Task: estimate the r2SCAN+rVV10 result for polar orthorhombic (Pca21) HfO2 with Al on 6.25% of the cation sites and compensating vacancies on 1.56% of the O sites ((001) film at 0% biaxial strain, one quasi-random Hf30Al2O63 cell) (remark: not checked against measurements).
Answer: lattice parameter a 5.223 angstrom, lattice parameter b 4.998 angstrom and lattice parameter c 5.033 angstrom

Task: estimate the r2SCAN-D4/SMD//B3LYP-D4 result for the aqueous-phase reaction of In(OH)2(OIn(OH)2(H2O))(H2O) with HBr to give InBr(OH)2(H2O) and In(OH)3(H2O) (undissociated molecules at 1 mol/L in pure water, no explicit solvent) (remark: checked against only a few measurements).
Answer: free energy of reaction ΔG_r (T = 25 °C) -66.1 kJ mol⁻¹

Q: What does r2SCAN on r2SCAN+rVV10 geometries give for reacted Hf(NMe2)4 (turned into C8H25HfN4 (with H from the slab, on O)) on OH/4H-SiC(0001) (1 OH on every top-layer Si) (coverage 1.02 per nm²) (remark: an idealized termination; other products may be lower)?
A: The adsorbate-induced vacuum level shift relative to the adsorbate-free surface is -0.68 eV.

Task: estimate the a mean-field microkinetic model on RPBE//rev-vdW-DF2 (worse than guessing on published processes) result for thermal ALD of NbSi2 on Si-terminated NbSi2(10-12) from NbH3Cp2, then Si2Cl6, then H2 (doses: 10 Pa for 2 s then 100 Pa for 10 s then 100 Pa for 10 s, with 5 s purges) (remark: this model missed its lab check; the model has no sink for the precursor's carbon, so any that stays limits growth; saturation is unsure, as dense layers rebuild the surface; no growth of NbSi2; that may be false, as this functional puts deposition too far uphill).
Answer: net Nb deposition per ALD cycle at 400 °C 0.00 atoms/nm² and net Si deposition per ALD cycle at 400 °C 0.00 atoms/nm²

Q: What does transition-state theory with Eckart tunneling on PW6B95-D3(BJ)//ωB97X-D3(BJ) give for the gas-phase formation of CoCl(CO)3 and CH3CHCH2 from Co(CH2CHCH2)(CO)3 and HCl by protonolysis (remark: the same calculation in ωB97M-V missed its lab check on rates; needs a change of spin, so may be far slower)?
A: The log10 of the high-pressure-limit rate constant (cm³ molecule⁻¹ s⁻¹) for the triplet pathway at 100 °C is -21.1, the log10 of the high-pressure-limit rate constant (cm³ molecule⁻¹ s⁻¹) for the triplet pathway at 200 °C is -19.0, the log10 of the high-pressure-limit rate constant (cm³ molecule⁻¹ s⁻¹) for the triplet pathway at 300 °C is -17.6 and the log10 of the high-pressure-limit rate constant (cm³ molecule⁻¹ s⁻¹) for the triplet pathway at 400 °C is -16.6.

Task: estimate the rev-vdW-DF2 result for the reaction Zn(C2H5)(hfac)* → Zn(hfac)* + C2H5* on Ir(111) (hfac: hexafluoroacetylacetonate).
Answer: stretched Zn-C bond length in the TS geometry (bond breaking) 2.86 angstrom, absolute value of the transition-state imaginary frequency, frozen slab 40 cm⁻¹, net adsorbate charge at the transition state from Bader analysis -0.26 e and ΔZPE‡ (forward) -0.02 eV

Task: estimate the r²SCAN result for an Ag dopant on a Ta site (AgTa) in B-tantala (C2/c, #15).
Answer: QTAIM charge of the Ag atom with the defect in the +3 charge state 1.39 e, QTAIM charge of the Ag atom with the defect in the -1 charge state 1.52 e, QTAIM charge of the Ag atom with the defect in the -3 charge state 1.16 e and QTAIM charge of the Ag atom with the defect in the -4 charge state 0.81 e

Task: estimate the ωB97M(2)//PBE0-D3(BJ) result for the gas-phase reaction SbEt3 + HF → SbEt2F + C2H6 (remark: not checked against measurements; the barrier from the reactants' complex may be much higher).
Answer: one-step activation enthalpy at 298 K relative to the separated reactants 132.7 kJ mol⁻¹

Task: estimate the ωB97X-D3(BJ) result for the gas-phase formation of Zr(HCOO)F3 and HF from ZrF4 and HCOOH by protonolysis.
Answer: reaction entropy ΔS_r (298 K, 1 bar) -9.3 J/(mol K) and ZPE contribution to the enthalpy of reaction -7.0 kJ mol⁻¹

Q: What does r2SCAN+rVV10 give for interstitial Cl in In4AsP3 (P-43m) (an ordered alloy)?
A: The QTAIM charge of the Cl atom with the defect in the +1 charge state is -0.62 e and the QTAIM charge of the Cl atom with the defect in the -1 charge state is -0.74 e.

Task: estimate the harmonic transition-state theory on r2SCAN+rVV10//rev-vdW-DF2 result for H2* dissociation into 2 H* on the Al/Sc-terminated Al3Sc(111) surface (remark: the same calculation in rev-vdW-DF2 missed its lab check on barriers; DFT didn't follow the whole path).
Answer: log10 of the rate constant of the forward reaction in s⁻¹ at 200 °C 8.6, log10 of the rate constant of the forward reaction in s⁻¹ at 300 °C 9.2, log10 of the rate constant of the forward reaction in s⁻¹ at 400 °C 9.6, log10 k_b (s⁻¹ per site, unit coverages) at 300 °C 3.5 and log₁₀ of the surface reaction probability per collision from the gas phase at 300 °C -2.8

Q: What does RPBE//rev-vdW-DF2 give for a (111) slab of Rh2Si (Pnma, #62) (outer planes as cut: Rh/Rh/Rh/Rh at depths of 0.0/0.1/0.3/0.5 Å, axes: 5.5 × 3.9 × 7.4 Å) (remark: not checked against measurements)?
A: The surface energy γ (at mid-range chemical potentials) is 1.89 J m⁻².

Task: estimate the r²SCAN result for an O atom (bonded to 4 Zn; to 5 Zn without the defect; 3.43 Å from the defect) at an O vacancy holding one H (charge +1; as H on metal; the missing O was bonded to 4 Zn; nearest metals Zn at 1.9 Å, Zn at 2.0 Å, Zn at 2.0 Å, Zn at 2.8 Å and Zn at 3.1 Å) in In-Zn-O in the amorphous phase (In:Zn at. ratio 1:5) (remark: such values missed their lab check; a learned potential made the glass; the sign means little, as η is near 1).
Answer: ¹⁷O quadrupolar coupling constant C_Q -2.76 MHz and quadrupolar asymmetry parameter η_Q 0.94

Q: What does HSE06 on r2SCAN+rVV10 geometries give for ZrO2 in the antipolar orthorhombic phase, space group Pbca (No. 61) (clamped to the polar phase's (001) plane at +1% biaxial strain, in its own lowest orientation) (remark: not checked against measurements)?
A: The total energy difference with respect to the Pca2_1 ferroelectric film is -8.0 meV per formula unit.

Q: What does r2SCAN+rVV10 give for one Cu adatom on a bare (001)-oriented surface of the tetragonal W2N polymorph with the β-Mo2N crystal structure (remark: this method missed its lab check on barriers; the program warned about an electronic state; the slab's magnetism may be an artefact; the surface is metastable, as it has a lower form)?
A: The E_d (hopping, easiest direction) is 1.090 eV and the ΔE_hop, second easiest direction is 1.119 eV.

Q: What does LAK on r2SCAN geometries give for an In atom (bonded to 6 O at 2.08 to 2.28 Å) in underdense amorphous InGaZnO4 of density 5.24 g/cm³ (defect-free, quenched sample 2) (remark: such values missed their lab check, which had only other elements; a learned potential made the glass)?
A: The C_Q(¹¹⁵In) is -156 MHz.